Calculations on Y2CoIrB2N2 (P-4m2) with r2SCAN yield a B quadrupolar coupling constant CQ (absolute value) of 0.815 MHz, a B NQR frequency ν_NQR (highest line) of 0.428 MHz and a η of the EFG at N of 0.36.
With revPBE+D3, we obtain for LiI (Fm-3m) a maximum Gamma-point phonon wavenumber with the LO-TO correction of 306 1/cm and a LO(Γ) frequency of 306 1/cm.
Calculations on the 193Ir Mössbauer parameters of Ta2Co2RuIrZn2 (P-4m2) with r2SCAN yield a quadrupolar splitting for Ir of -0.14 mm/s.
With HSE06, we obtain for a C_i center in glassy N-Si (42.9 at.% Si, balance N) (mean over sites) (remark: this method failed its lab check in oxides; a learned potential made the glass; only 2 of 6 sites gave a value) a U_eff (q = 0) of 1.99 eV and a U_eff (q = -2) of 0.13 eV.
With r2SCAN with spin–orbit coupling, we obtain for FeNi5Pt6 (Cmmm) a local orbital moment on Fe for spin quantisation along the a axis of 0.074 Bohr magnetons and a mL(Fe) with spins along the c direction of 0.073 Bohr magnetons.
With r2SCAN+rVV10, we obtain for RbAuNpSe3 (Cmcm) an electric field gradient Vzz at Au of -10.0 ×10²¹ V/m² and a η of the EFG at Au of 0.08.
With r2SCAN, we obtain for Sc3NiIr2Al3 (P-62m) an Ir quadrupolar coupling constant CQ (absolute value) of 511 MHz and an Ir NQR frequency ν_NQR (highest line) of 256 MHz.
Calculations on Ra2SrRuO6 (Fm-3m) with r2SCAN (remark: With all its spins parallel, the crystal lies 11 meV per spin above this order in r2SCAN, which is far more than in the model. So its spins don't follow the model, and none of these values can be relied on) yield a Curie–Weiss temperature of 33 K.
With r2SCAN with spin–orbit coupling, we obtain for LaFe2P2 (I4/mmm) a MAE/V of 0.095 MJ/m³ and a magnetocrystalline anisotropy (MCA) of 0.025 meV per magnetic atom.
Calculations on DyPtAl (Pnma) with r2SCAN yield an electric field gradient Vzz at Pt of 33.6 ×10²¹ V/m² and a η of the EFG at Pt of 0.48.
Calculations on TiIrCu (Cmcm) with r2SCAN yield an electric field gradient Vzz at Ir of -13.9 ×10²¹ V/m² and a η of the EFG at Ir of 0.37.
With r2SCAN with spin–orbit coupling, we obtain for Ta2Fe3Pt4 (C2/m) a Ta orbital moment for magnetization along [0.84 0 1] of -0.018 Bohr magnetons and a Ta orbital moment for magnetization along [1 0 −0.86] of -0.012 Bohr magnetons.